| compound | space group | functional | bulk elastic modulus [GPa] |
|---|---|---|---|
| In2YCsI6 | R3 | PET-OMat-S (machine-learned potential) | 9 |
| VGaO4 | Cmcm | PBEsol+U | 103 |
| Rh3Ca2As | R-3m | DFT-HSE06 | 126 |
| Be5CdS5Se | P3m1 | PET-OMAD-S (machine-learned potential) | 81 |
| AlGa2P2As | P3m1 | DFT-PBEsol | 80 |
| TlMgGaCl6 | P312 | vdW-DF2 | 22 |
| Y4As3S | Cmmm | DFT-PBEsol | 87 |
| PbCs2Cl6 | P-3m1 | HISS+SOC | 8 |
| CaPdAu6 | I4/mmm | PET-MAD-S 1.6 (machine-learned potential) | 110 |
| SnCdCu2S2Se2 | C2 | MACE-MPA-0 (machine-learned potential) | 55 |
| AlGa4BAs6 | P3m1 | PET-MAD-S 1.6 (machine-learned potential) | 71 |
| CdSrCs2Br6 | Fm-3m | PET-MAD-S 1.6 (machine-learned potential) | 22 |
| Hf2GePtS8 | C2/m | MACE-MPA-0 (machine-learned potential) | 49 |
| YPbSnI7 | Cm | DFT-PBEsol | 12 |
| Zn2Cu4Si2SeS7 | Pm | DFT-PBEsol | 88 |
| Al2Ni2VTa | P-4m2 | DFT (LDA) | 173 |